Simulation summary

crystal; space group; case; functional; remark; result
4H-silicon carbide; -; phosphorus–phosphorus defect pair (P(C)–P(Si)), 4H polytype, charge +1, spin 1/2, on the hexagonal site of C and the quasi-cubic site of Si, about Cs symmetry, nucleus: Si with 4 C at 1.88 to 1.90 Å, 2.78 Å from the atom with the most spin; DD-PBE0 on HSE06 geometries; "this charge is never the stable one; rough, as it's sensitive to the k-mesh; the isotropic part lacks core polarization"; "isotropic ²⁹Si hyperfine coupling a -0.89 MHz; axial ²⁹Si hyperfine coupling b (A∥ = a + 2b) -1.38 MHz"
amorphous HfO2 on amorphous InGa3Zn2O8; -; "Hf atom (bonded to 7 O at 2.00 to 2.44 Å; 3.0 Å from the defect's centre; 3.1 Å into the amorphous HfO2 from the interface) at an O vacancy (charge +2; 1.1 Å into the amorphous HfO2 from the interface) in a stack"; r2SCAN ΔSCF on HSE06 geometries; "atoms' shifts narrowly missed their lab check; one small model of the interface; includes a wider rearrangement of the stack; the frozen core made Hf's shifts 21% too large in test molecules"; core-level Hf 4f binding-energy shift (relative to the mean line inside the amorphous HfO2 without the defect) 0.62 eV
amorphous Ga2O3; -; one triplet O2 molecule, at one cell's lowest site, centred 0.79 Å from the nearest atom of the undisturbed glass, closest contact O to O 2.45 Å; rev-vdW-DF2 on r2SCAN+rVV10 geometries; "not checked against measurements; a learned potential made the glass; bonds of the glass change; the search can miss sites where the gas takes an electron or reacts"; solution energy (from the free gas, negative if bound) 0.87 eV
GeH(SiH3)2-H + H2O2 + HCl in water, oxidation at the Ge-H bond (cluster model of SiGe); -; 3 further explicit waters, etchant at 1 mol/L, its parts already together, one-step oxidation; ωB97M-V/C-PCM//B3LYP-D4; "this method missed its lab check; B3LYP-D4 and ωB97M-V disagree, so the saddle may be misplaced; ωB97M-V's barriers for Ge and SiGe are far above those from measured etch rates"; "Gibbs energy barrier at 25 °C (largest rise from the reactants or any minimum reached first) 131.8 kJ/mol; log10 of the Eyring rate per bond in s⁻¹ (25 °C, 1 mol/L of preassociated etchant) -10.3"
rutile germanium dioxide; -; mercury dopant on a germanium site, net spin 1 μB at charge -1 and 0 μB at charge -2; DD-r2SCAN + one-dimensional multiphonon theory with HSE06 coupling; "other routes probably dominate; such values missed their lab check badly, and real capture can be far faster"; direct multiphonon capture cross-section at 300 K (electron capture at charge -1) 1.6e-22 cm²
the product complex of the gas-phase ligand exchange Hf(N(CH3)2)4 + SiH2I2 → Hf(N(CH3)2)3I + SiH2IN(CH3)2; -; singlet; ωB97X-D3(BJ); -; "entropy at 298 K and 1 bar relative to the separated reactants -244.4 J/(mol K); N-Si distance (additional bond between the two reactants) 1.98 Å; N-Si Mayer bond order (additional bond between the two reactants) 0.61; total Hirshfeld charge on the first reactant's atoms 0.36 e"
parallel-stacked bilayer MoSi2N4 (AbBcBbA BcCaCcB); -; under a vertical pressure of 4 GPa, sites lettered from the bottom, anions in capitals; LDA; not checked against measurements; "valence band maximum relative to the vacuum above -5.167 eV; conduction band minimum relative to the vacuum above -3.781 eV"
Σ9 (114)/[1-10] symmetric tilt grain boundary in face-centred cubic Cu; -; pulled along its normal at 0 K with the lateral lattice held, 54-site bicrystal 2.5 Å across at its narrowest with boundaries 12 Å apart, 450 eV cutoff, strain counted from the clean bicrystal's length, tension positive; RPBE; "a lower structure of the boundary may exist; the cell's two boundaries interact; not fully relaxed; a rearranged structure's, as it has already given way in part"; "normal stress (at 17.25% strain) 9.4 GPa; normal stress (at 18% strain) 9.4 GPa"
niobium disilicide (NbSi2); P6_222; chromium interstitial defect; optB86b-vdW on r2SCAN geometries; not checked against measurements; solution energy (against bulk Cr) 2.62 eV
interstitial H near the interface of SiO2 on relaxed Si0.5Ge0.5(001); -; 8.6 Å into the Si0.5Ge0.5 from interface 1, bonded to 2 Si at charge +1, bonded to 1 Si at charge -1; r²SCAN; "one site in one model; shallow levels aren't counted"; "stable charge with the Fermi level at the VBM of Si0.5Ge0.5 1 e; stable charge with the Fermi level at the CBM of Si0.5Ge0.5 -1 e"
reaction TaCp(CO)4(g) + 2 SiH3N(CH3)2(g) → TaSi2(s) + 2 CH3NCH2(g) + 5/2 C2H4(g) + 4 CO(g) + 3/2 H2(g); -; -; RPBE//rev-vdW-DF2; this method missed its lab check, putting depositions too far uphill; "electronic reaction energy 3.96 eV; reaction free energy with each gas at 1 bar (200 °C) -1.14 eV; reaction free energy with each gas at 1 bar (300 °C) -2.12 eV; reaction free energy with each gas at 1 bar (400 °C) -3.10 eV"
indium phosphide (InP); -; gallium dopant on a phosphorus site, in its lowest form at each charge; DD-r2SCAN; the spin is unsure; "relaxation volume (charge 0) 9.6 Å³; slope of the formation energy with tensile biaxial strain in the (001) plane (charge 0, minimum over orientations) -64 meV/%; slope of the formation energy with tensile biaxial strain in the (001) plane (charge 0, maximum over orientations) -26 meV/%; slope of the formation energy with tensile strain under uniaxial stress along [110] (charge 0, minimum over orientations) -60 meV/%; slope of the formation energy with tensile strain under uniaxial stress along [110] (charge 0, maximum over orientations) -3 meV/%"
wurtzite GaN; P63mc; interstitial Fe, net spin 4 μB at charge +2 and 3 μB at charge +1; HSE06; such barriers missed their lab check, and real ones can be far lower; "classical capture barrier from the configuration-coordinate curves (electron capture at charge +2) 0.21 eV; Marcus capture barrier (electron capture at charge +2) 0.21 eV; Marcus capture barrier (hole capture at charge +1) 0.50 eV"
reaction Hf(CH3O)(MeCp)2(CH3)(g) + SiH2Cl2(g) → HfSi(s) + 2 cyclo[C(CH2)CHCHCHCH](g) + HCHO(g) + H2(g) + CH4(g) + 2 HCl(g); -; -; optB88-vdW//rev-vdW-DF2; this method missed its lab check, putting depositions too far uphill; "electronic reaction energy 6.78 eV; reaction free energy with each gas at 1 bar (200 °C) 3.02 eV; reaction free energy with each gas at 1 bar (300 °C) 2.34 eV; reaction free energy with each gas at 1 bar (400 °C) 1.66 eV"
gaseous MoO(acac)2; -; name: bis(acetylacetonato)oxomolybdenum; G0W0@ωB97X-D3(BJ)//ωB97X-D3(BJ); not checked against measurements; "binding energy of occupied level 13 (counted from the highest, with levels of like energy grouped) 13.2 eV; binding energy of occupied level 14 (counted from the highest, with levels of like energy grouped) 13.4 eV; binding energy of occupied level 15 (counted from the highest, with levels of like energy grouped) 13.7 eV; binding energy of occupied level 16 (counted from the highest, with levels of like energy grouped) 13.8 eV; binding energy of occupied level 17 (counted from the highest, with levels of like energy grouped) 14.3 eV; binding energy of occupied level 18 (counted from the highest, with levels of like energy grouped) 14.4 eV"
interstitial H near the interface of HfO2 on GaN(0001); -; 1.0 Å into the amorphous HfO2 from interface 1, the Ga face, (0001), of GaN against HfO2, bonded to 1 O at charge +1, bonded to 2 Hf at charge -1, Fermi level at the VBM of GaN, against H2 molecules; r²SCAN; "one site in one model; not converged with the cell's size; not checked against measurements"; formation energy (charge -1) 2.37 eV
an extra Ca atom in silicon-rich hydrogenated amorphous silicon nitride (SiN:H) with 13% H; -; Fermi level at mid-gap; DD-PBE0 on r2SCAN geometries; "not checked against measurements; the glass is a bond-switching model; no lower charge was tried"; most stable charge state 0.00 e
second transition state in the aqueous cleavage of the Si-N bond of Si(NH2)2(OH)-NH2 (a cluster model of silicon nitride) by HO2⁻ (keeping its O-O bond); -; "3 further explicit waters, etchant at 1 mol/L, associative path; at this point: H transfer"; B3LYP-D4/C-PCM; -; "Si-N distance (bond to the leaving group) 1.896 Å; magnitude of the imaginary frequency 1041 cm-1"
antipolar Pbca Hf0.5Zr0.5O2 (001) slab in vacuum (6 cation layers); -; indexed on a 10.0 × 5.2 × 5.1 Å cell, Hf and Zr in alternate planes, bare, doped with 2 La for Hf and 1 O vacancy per 53 Å² cell, dopants in the outermost cation layer; one-shot HSE06 on r2SCAN+rVV10 orbitals and geometries; "not checked against measurements; the k-mesh can miss a band edge"; "ionisation energy (face near the dopants) 6.44 eV; ionisation energy (far face) 7.83 eV; electron affinity (face near the dopants) 1.90 eV; electron affinity (far face) 3.30 eV; calculated band gap (counting any surface states) 4.53 eV"
amorphous Al2O3 with fluorine, reconstructed; -; recoil ejection of AlF2 from the surface, kick along the outward normal to the group AlF2 as a whole with ligands that it shared with its neighbours, which has 4 Al-O and 2 F-Al bonds to the surface and whose Al lies 2.99 Å below the highest atom, 1.11 nm² cell at 0 K; HSE06 on r2SCAN geometries; "not checked against measurements; a learned potential made the glass"; frozen-atom removal energy (to take neutral AlF2 far away with every atom frozen) 13.00 eV
a-Ga-Zn-O (cation ratio Ga:Zn = 1:2); -; "Zn atom (bonded to 4 O; 3.61 Å from the defect) at an O vacancy holding one H (charge +1; as H on metal; the missing O was bonded to 1 Ga and 3 Zn; nearest metals Ga at 1.9 Å, Zn at 2.0 Å, Zn at 2.5 Å, Zn at 2.6 Å and Zn at 3.5 Å)"; LAK on r2SCAN geometries; "such values missed their lab check; a learned potential made the glass"; quadrupole coupling C_Q of ⁶⁷Zn -20.9 MHz
non-crystalline In–Ga–Zn oxide with [In]:[Ga]:[Zn] = 10:1:1; -; "O atom (bonded to 3 In; 2.57 Å from the defect) at an O vacancy holding two H (charge 0; as two H on metals; the missing O was bonded to 3 In and 1 Ga; nearest metals Ga at 1.8 Å, In at 2.3 Å, In at 2.4 Å, In at 2.5 Å and In at 3.6 Å)"; r²SCAN; "not checked against measurements; a learned potential made the glass; includes a lasting rearrangement of the glass; with the core hole its sign may differ"; "initial-state O 1s binding-energy shift (relative to its element's mean in the defect-free film) -0.19 eV; initial-state O 1s binding-energy shift (relative to the same atom without the defect) -0.02 eV"
H-modified W(110) (1.2 H nm⁻² added to the bare surface); -; recoil ejection of WH from the surface, kick along the outward normal to the group WH as a whole with ligands that it shared with its neighbours, which has 10 W-W and 2 H-W bonds to the surface and whose W lies 1.10 Å below the highest atom, 0.85 nm² cell at 0 K; r²SCAN; this method missed its lab check on differences between elements' cohesive energies; frozen-atom removal energy (to take neutral WH far away with every atom frozen) 10.93 eV
SiHCl3* → SiHCl2* + Cl* step on a CoSi(100) slab with Co/Si termination and 2.6 acac per nm² already adsorbed; -; 1.56 nm² cell, acac: acetylacetonate; RPBE//rev-vdW-DF2; not checked against measurements; reaction energy (each species adsorbed separately) -0.12 eV
free-standing (110) slab of tetragonal (P42/nmc) ZrO2 with 6 cation layers; -; indexed on a 3.6 × 3.6 × 5.2 Å cell, with 1 × (3 O replaced by 2 N) on each face per 26 Å² cell; one-shot HSE06 on r2SCAN+rVV10 orbitals and geometries; "not checked against measurements; it may have no barrier to the lower form; only metastable; the k-mesh can miss a band edge"; electron affinity (from the bulk band edge, mean of both faces) 3.21 eV
hydroxylated w-ZnO(0001) with a bridging OH coverage of 5.6 nm⁻²; -; Cl atom (bonded to Zn of the surface) of reacted Si2Cl6 (split into Cl5Si2 (on O) and Cl (on Zn)), coverage 0.92 per nm²; PBEsol ΔSCF on r2SCAN+rVV10 geometries; "its lab check passed, but had no case like this; the slab has an unscreened polarization field; the slab's own field lowers the top's lines by roughly 0.2 eV against the substrate's; other products may be lower"; core-level Cl 2p3/2 binding energy (from the vacuum level of the adsorbate-free surface, calibrated to one measured line) 201.56 eV
H/Ge(001)-(2×1), H-covered everywhere but the reaction site; -; "reaction SiH2CH3* + H* → SiH2* + CH4(g) (elimination from an adsorbed fragment; the group's CH3 leaves with the other site's H) at the two atoms of one dimer (Ge-SiH2CH3 and Ge-H), 2.56 nm² cell"; transition-state theory on HSE06-D3(BJ)//r2SCAN+rVV10; not checked against measurements; "log10 of the rate constant of crossing the barrier in s⁻¹ (from the start of the path, 300 °C) -8.9; log10 of the rate constant of crossing the barrier in s⁻¹ (from the start of the path, 400 °C) -5.7; log10 of the rate constant of crossing the barrier in s⁻¹ (from the start of the path, 500 °C) -3.3"
non-crystalline In–Ga–Zn oxide with [In]:[Ga]:[Zn] = 1:4:1; -; "Zn atom (bonded to 5 O; 3.70 Å from the defect) at interstitial H (charge -1; as a hydroxyl; nearest metals Ga at 2.5 Å, Ga at 2.6 Å, In at 2.8 Å, Ga at 2.8 Å and Ga at 3.6 Å)"; HSE06 on r2SCAN geometries; "such values missed their lab check; a learned potential made the glass; metals trap two of the electrons, and in HSE06 such forms are almost never as stable as charge +1"; quadrupole coupling C_Q of ⁶⁷Zn -17.8 MHz
AlN(10-10) with 1 ML NH2 atop surface Al and 1 ML H atop surface N (one per site); -; band of the N-H stretch of weakly hydrogen-bonded NH bonded to Al and Hf (one mode per cell) at the reacting site after the step N-H* + Hf(NMe2)4 → N-Hf(NMe2)3* + HNMe2, 0.9 nm² cell; r2SCAN+rVV10; "noisy force constants; the product may have lower forms"; Cartesian force constant between the bond's two atoms (along the bond) 38.2 eV/Å²
alpha-quartz silica; -; zirconium–hydrogen defect pair (Zr(Si)–H(i)), in its lowest form at each charge; DD-r2SCAN; not checked against measurements; "relaxation volume (charge +1, Fermi level at the valence band top) 18.1 Å³; relaxation volume (charge +1, Fermi level at the conduction band bottom) 38.8 Å³; slope of the formation energy with tensile biaxial strain in the (001) plane (charge +1, Fermi level at the valence band top) -73 meV/%; slope of the formation energy with tensile strain under uniaxial stress along [100] (charge +1, Fermi level at the valence band top, minimum over orientations) -79 meV/%; slope of the formation energy with tensile strain under uniaxial stress along [100] (charge +1, Fermi level at the valence band top, maximum over orientations) 31 meV/%"
individual Al adatom at the Ag(111) B-step with triangular microfacets; -; -; transition-state theory on RPBE with r2SCAN+rVV10's prefactor; "the same calculation in r2SCAN+rVV10 missed its lab check on barriers; the adatom is metastable, as it's lower once it enters or rearranges the surface"; "rate per path of hopping along the step's foot (25 °C) 6.2e+08 s⁻¹; rate per path of hopping along the step's foot (100 °C) 3.5e+09 s⁻¹; rate per path of hopping along the step's foot (250 °C) 2.5e+10 s⁻¹; rate per path of hopping along the step's foot (400 °C) 7.4e+10 s⁻¹"
NO-covered Al-terminated Ni2Al3(10-11); -; 1.21 nm² cell; RPBE//rev-vdW-DF2; not checked against measurements; "mean adsorption energy per adsorbate (negative if bound) (0.8 per nm²) -3.33 eV; mean adsorption energy per adsorbate (negative if bound) (4.1 per nm²) -3.21 eV; mean adsorption energy per adsorbate (negative if bound) (9.1 per nm²) -2.68 eV"